Task: estimate the PBEsol result for the band of the symmetric Hf-O stretch of O bonded to two Hf (mixed with the symmetric Hf-O stretch of OH bonded to two Hf; one mode per cell) at the reacting site after the step Hf-O-H* + HfCl4 → Hf-O-HfCl3* + HCl (earlier: HfCl4 binds at O-H and loses Cl as HCl, then H2O replaces the grafted group's Cl with OH, releasing HCl (three times)) on α-cristobalite SiO2(101) with 4.9 single silanols per nm² (1.6 nm² cell) (remark: not checked against measurements; the product may have lower forms; less sure, as it couples to atoms that were held).
Answer: IR intensity per cell with the field normal to the surface 10 km/mol